Compound & System & Theory & Remark & Result \\
\hline
amorphous Al₂O₃ with a surface OH density of 7.2 nm⁻² & S atom (in CH3O3S; bonded to 3 O and C) of reacted MeSO3H (split into CH3O3S (on Al) and H (on O)), adsorbed at a surface density of 0.90 × 10¹⁴ per cm² & HSE06 ΔSCF on r2SCAN+rVV10 geometries & its lab check passed, but had no case like this; one small patch, and a learned potential made the glass; the surface is metastable, as it has a lower form; other products may be lower & core-level S 2p3/2 binding energy (from the vacuum level of the adsorbate-free surface, calibrated to one measured line) 174.18 eV \\
Ru(0001)-(2×2) with 0.25 ML of O in hcp sites & S atom (bonded to H and C, and to Ru of the surface; donating an H bond to O) of intact adsorbed HexSH, adsorbed at a surface density of 0.99 × 10¹⁴ per cm² & RPBE ΔSCF on r2SCAN+rVV10 geometries & its lab check passed, but had no case like this & core-level S 2p3/2 binding energy (from the Fermi level, calibrated to one measured line) 163.36 eV \\